Computed values

At the r2SCAN on r2SCAN+rVV10 geometries level, a slab model of the orthorhombic Pca21 HfO₂ (001) surface (free-standing, 6 cation layers) (polarization along c, per 26 Å² cell: 2 H₂O on each side, 1 H⁺ removed from the positive side and added to the negative side) (remark: not checked against measurements; sensitive to the arrangement of H) shows a vacuum level step across the film (positive-polarization side minus negative-polarization side) of 0.75 eV.
According to rev-vdW-DF2, migration of atomic boron into the Al-terminated (001) face of θ-phase CuAl₂ (1.4 B/nm², most stable surface site → most stable subsurface site within the top 2.15 Å) (remark: not checked against measurements) has an overall energy barrier without zero-point correction of 0.97 eV, a zero-point energy (ZPE) contribution to the activation barrier of -0.03 eV and a rate prefactor ν at 300 °C of 8.4e+12 s⁻¹.
At the optB88-vdW//rev-vdW-DF2 level, the reaction Ni(Me-amd)* → Ni(CH3NC(CH3)NCH2)* + H* on Ni(111) (Me-amd: N,N'-dimethylacetamidinate) (remark: the same calculation in rev-vdW-DF2 missed its lab check) shows a reaction barrier measured from the adsorbed reactant of 0.78 eV.
At the HSE06-D3(BJ)//r2SCAN+rVV10 level, the reaction O-H* + MoO2Br2 → O-MoO2Br* + HBr on amorphous MoO3 with 4.1 OH per nm² (a model of molybdenum's native oxide) (1.46 nm² cell) (remark: not checked against measurements; one patch of a glass that a learned potential made) shows a reaction energy to the fully separated products, referenced to the separated reactants of -0.14 eV.
According to DFT (LDA), TiO₂ in the rutile structure with Ge occupying 1 of the Ti sites in 8 formula units (coherent (001) film at +2% biaxial strain, one C2/m domain, ideal rutile axes chosen so that a ≤ b, 0 K, strain held constant) (remark: the same calculation in r2SCAN+rVV10 missed its lab check; functionals disagree on whether it's polar; undoped rutile TiO2 comes out much too soft) has a minimum eigenvalue of the total (electronic + ionic) dielectric tensor of 85.1, an intermediate principal static dielectric constant of 205 and a maximum principal static relative permittivity of 370.
According to HSE06 on r2SCAN+rVV10 geometries, antipolar orthorhombic Pbca HfO₂ with an erbium cation fraction of 6.25% and a compensating oxygen-vacancy concentration of 1.56% of O sites (fully relaxed, single Hf₃₀Er₂O₆₃ SQS) (remark: not checked against measurements; 4f levels left out) has an E_HOMO − E_HOMO(polar Pca2_1 phase), anion-aligned of -0.13 eV and a conduction-band offset relative to the polar Pca21 phase (anion-aligned) of 0.40 eV.
At the PBE0-D3(BJ)//ωB97X-D3(BJ) level, the gas-phase dissociative ionization e⁻ + HCOOMe → CH2OCHO⁺ + H + 2 e⁻ (parent molecule: methyl formate) shows a thermodynamic energy threshold E_thr at 0 K of 12.05 eV.
According to r2SCAN+rVV10, the reaction Al-O + NH3 → Al-NH2 + H-O of one molecule with one Al-O bond in amorphous HfAl2O5 (mean over 3 typical bonds) (remark: this method missed its lab check on reaction energies; a learned potential made the glass; the search is unsure in glasses with a metal; at some sites the attacked bond doesn't fully break) has an E(product) − E(empty glass) − E(free molecule) of 1.56 eV.